DFT results

According to MACE-MPA-0 (machine-learned potential), a Ti_Mo center in NbMoAlC (space group P63mc, hexagonal) (1 of 8 replaced) has a substitution energy of -1.63 eV. According to LDA, a Pb_Ir center in LaIr2B2N (space group I4/mmm, tetragonal) (1 of 10 replaced) (remark: doubtful: it includes the strain energy of another functional's geometry) has a substitution energy of 4.25 eV. At the SevenNet-l3i5+D3(BJ) (machine-learned potential) level, a N_O center in BaB2PbO6 (space group R-3, rhombohedral) (1 of 24 replaced) shows a substitution energy of 4.65 eV. According to r²SCAN, Mo substituting for Pt in L12 Pt3Ag (space group Pm-3m) (1 in 24) (remark: doubtful) has a substitution energy of -0.25 eV.